Calculated properties

formula	symmetry	system	method	remark	result
Cd2SiGePAs3	P1	-	HSE06	-	hole mass (harmonic mean over directions) 0.172 m_e; energy of mixing from Cd2Si2PAs3 and Cd2Ge2PAs3 in the C2 structure 0.109 meV/atom
ordered Ba1.5Ca0.5PdO3	C2, no. 5	-	vdW-DF-cx	doubtful	hole mass (harmonic mean over directions) 2.013 m_e
Ga2AlAs3	Cc	-	HLE16	-	hole mass (harmonic mean over directions) 0.205 m_e
BiInCs2I6	R3, no. 146	-	LDA	doubtful	hole mass (harmonic mean over directions) 0.039 m_e
Pb7MgSeS7	Cm, no. 8	-	r2SCAN	-	hole mass (harmonic mean over directions) 0.289 m_e; energy of mixing from MgPb7Se8 and MgPb7S8 in the C2/m structure 2.223 meV/atom
ordered CuTe0.5Se1.5	Cc, no. 9	-	r2SCAN+SOC	-	hole mass (harmonic mean over directions) 0.648 m_e
Li2YO6I	R-3	-	LDA	doubtful	hole mass (harmonic mean over directions) 2.773 m_e
Sr2TeSeV4O16	C2/m, no. 12	-	r2SCAN	doubtful	hole mass (harmonic mean over directions) 2.510 m_e
AlCaSiO4F	C2/c, no. 15	-	PBEsol	-	hole mass (harmonic mean over directions) 2.858 m_e; shear modulus (Hill average) 76.99 GPa; Young's modulus (Hill average) 193.1 GPa; Poisson's ratio (Hill average) 0.254; longitudinal speed of sound in a polycrystal 8.254 km/s; transverse speed of sound in a polycrystal 4.738 km/s
ordered TiRhAs0.75P0.25	P-43m, no. 215	-	TPSS	-	hole mass (harmonic mean over directions) 0.594 m_e; energy of mixing from TiRhAs and TiRhP in the F-43m structure 3.488 meV/atom
AgLaSrSe3	P21/m, no. 11	-	r2SCAN+SOC	-	hole mass (harmonic mean over directions) 0.540 m_e
Cr2SrK2O8	R-3m, no. 166	-	PBEsol	doubtful	hole mass (harmonic mean over directions) 2.559 m_e
CoAgCs2Cl6	P-3m1, no. 164	-	r2SCAN	doubtful	hole mass (harmonic mean over directions) 4.200 m_e
PtNi2F8	C2/m, no. 12	-	GAM	not the ground state; doubtful	hole mass (harmonic mean over directions) 8.053 m_e
ordered Sn0.4Ge0.6Se0.2Te0.8	R3m, no. 160	-	r2SCAN	-	hole mass (harmonic mean over directions) 0.524 m_e
Y2SiGeO7	P43, no. 78	-	LDA	-	hole mass (harmonic mean over directions) 5.766 m_e
ordered Sn0.5Ge0.5Sb2Te4	C2/m, no. 12	isolated sheet, 1-layer	r2SCAN	-	hole mass (harmonic mean over directions) 0.384 m_e
K2Li3AgV2O8	P-4	-	PBEsol	doubtful	hole mass (harmonic mean over directions) 5.032 m_e
TlKS	P21/m, no. 11	-	r2SCAN	-	hole mass (harmonic mean over directions) 0.972 m_e
Ge3S2I2	C2/m, no. 12	isolated sheet, 2-layer	rVV10	doubtful	hole mass (harmonic mean over directions) 0.238 m_e
shcherbinaite (vanadium(V) oxide)	-	-	r2SCAN+rVV10	doubtful: it relaxed to a cell whose proportions differ from the given one's by over 8%	hole mass (harmonic mean over directions) 2.358 m_e
boron monoselenide	R3m, no. 160	isolated sheet, 2-layer	rVV10	-	hole mass (harmonic mean over directions) 4.873 m_e
PtSn2S6	C2/m, no. 12	-	LDA	-	hole mass (harmonic mean over directions) 0.620 m_e
CaMgN12	F222	-	WC	doubtful	hole mass (harmonic mean over directions) 2.984 m_e